Calculated properties

Task: estimate the r2SCAN+rVV10 result for K2AgBi in #194.
Answer: net magnetic moment μ 0.00 μB/atom

Task: estimate the r2SCAN meta-GGA result for K3BAs2 in #15.
Answer: net magnetic moment μ 0.00 μB/atom

Q: What does r2SCAN+rVV10 give for Cs3Sn2H4F7 in #12?
A: The net magnetic moment μ is 0.00 μB/atom.

Q: What does DFT (PBEsol) give for Ca4Rh6InP6 in Im-3m?
A: The net magnetic moment μ is 0.00 μB/atom.

Q: What does DFT (PBE) give for Sr2YbPt2 in #164?
A: The net magnetic moment μ is 0.00 μB/atom.

Q: What does DFT (PBEsol) give for ThCoAl in C2/m?
A: The net magnetic moment μ is 0.00 μB/atom.

Q: What does r2SCAN meta-GGA give for Na2PdSn2 in I41/amd?
A: The net magnetic moment μ is 0.00 μB/atom.

Task: estimate the HSE06 hybrid DFT result for magnesium chloride in #62.
Answer: net magnetic moment μ 0.00 μB/atom

Task: estimate the r2SCAN+rVV10 result for Rb2Ba2Pt in R-3m.
Answer: net magnetic moment μ 0.00 μB/atom

Q: What does r2SCAN+rVV10 give for antiperovskite Sr3SnO in #221?
A: The net magnetic moment μ is 0.00 μB/atom.

Task: estimate the r2SCAN meta-GGA result for cubic perovskite CsHgF3.
Answer: net magnetic moment μ 0.00 μB/atom

Q: What does r2SCAN meta-GGA give for Zn3Sb4O6F6 in I-43m?
A: The net magnetic moment μ is 0.00 μB/atom.

Task: estimate the r2SCAN+rVV10 result for Sr3Mg5BeN6 in #36.
Answer: net magnetic moment μ 0.00 μB/atom

Q: What does r2SCAN meta-GGA give for Ca7Tl3N2 in #65?
A: The net magnetic moment μ is 0.00 μB/atom.

Task: estimate the r2SCAN+rVV10 result for Ba2SrUO6 in #148.
Answer: net magnetic moment μ 0.00 μB/atom

Q: What does r2SCAN meta-GGA give for TaIr2B2 in #9?
A: The net magnetic moment μ is 0.00 μB/atom.

Q: What does r2SCAN meta-GGA give for ThIr2BeSi in #107?
A: The net magnetic moment μ is 0.00 μB/atom.

Task: estimate the r2SCAN meta-GGA result for Sr3Cu2As2F2 in R-3m.
Answer: net magnetic moment μ 0.00 μB/atom

Q: What does r2SCAN+rVV10 give for Y2O2IBr in P4mm?
A: The net magnetic moment μ is 0.00 μB/atom.

Q: What does vdW-DF3-opt2 give for TiOF2 in P4/mmm?
A: The net magnetic moment μ is 0.00 μB/atom.

Task: estimate the vdW-DF-cx result for InSbBr6 in #5.
Answer: net magnetic moment μ 0.00 μB/atom

Task: estimate the r2SCAN+rVV10 result for Pb2(CO3)F2 in #5.
Answer: net magnetic moment μ 0.00 μB/atom

Task: estimate the r2SCAN+rVV10 result for Tl3InCl4 in #99.
Answer: net magnetic moment μ 0.00 μB/atom

Q: What does r2SCAN meta-GGA give for Ti2TaIn in #123?
A: The net magnetic moment μ is 0.00 μB/atom.